DFT results

[PBEsol+DMFT] HfCr2N [Cmmm]: largest persistent d-electron local moment in the paramagnet = 0.547 Bohr magnetons, largest unscreened (instantaneous) d-shell local moment = 2.125 Bohr magnetons, ratio of the quasiparticle effective mass to the band mass = 1.510
[PBEsol+DMFT] La3NiO [Pm-3m, cubic]: largest persistent d-electron local moment in the paramagnet = 0.355 Bohr magnetons, largest unscreened (instantaneous) d-shell local moment = 1.053 Bohr magnetons, ratio of the quasiparticle effective mass to the band mass = 1.394
[PBEsol+DMFT] NaLuRhSb [P-43m, cubic]: largest persistent d-electron local moment in the paramagnet = 0.057 Bohr magnetons, largest unscreened (instantaneous) d-shell local moment = 1.129 Bohr magnetons, ratio of the quasiparticle effective mass to the band mass = 1.054
[PBEsol+DMFT] MnIr3Pd [Imm2, orthorhombic], same cell size and shape as MnCo3Pd: largest persistent d-electron local moment in the paramagnet = 0.622 Bohr magnetons, largest unscreened (instantaneous) d-shell local moment = 2.051 Bohr magnetons, ratio of the quasiparticle effective mass to the band mass = 1.300
[PBEsol+DMFT] Ni2SiO4 [Fd-3m], at 20 GPa: largest persistent d-electron local moment in the paramagnet = 1.857 Bohr magnetons, largest unscreened (instantaneous) d-shell local moment = 1.894 Bohr magnetons
[PBEsol+DMFT] YCo2Ge2 [I4/mmm]: largest persistent d-electron local moment in the paramagnet = 0.193 Bohr magnetons, largest unscreened (instantaneous) d-shell local moment = 1.412 Bohr magnetons, ratio of the quasiparticle effective mass to the band mass = 1.342
[PBEsol+DMFT] RhSn2 [I4/mcm, tetragonal], +1% isotropic strain within the (001) plane: largest persistent d-electron local moment in the paramagnet = 0.031 Bohr magnetons, largest unscreened (instantaneous) d-shell local moment = 1.161 Bohr magnetons, ratio of the quasiparticle effective mass to the band mass = 1.063
[PBEsol+DMFT] Co2Ag [I4/mcm, tetragonal], same cell size and shape as Co2Cu: largest persistent d-electron local moment in the paramagnet = 1.037 Bohr magnetons, largest unscreened (instantaneous) d-shell local moment = 1.638 Bohr magnetons, ratio of the quasiparticle effective mass to the band mass = 2.882